First-principles data

HSE12s gives ordered Ba$_{0.75}$Sr$_{0.25}$Po (Pm$\bar{3}$m, #221) (remark: doubtful: it includes the strain energy of another functional's geometry) an energy of mixing from BaPo and SrPo in the Fm-3m structure of 14.84 meV/atom.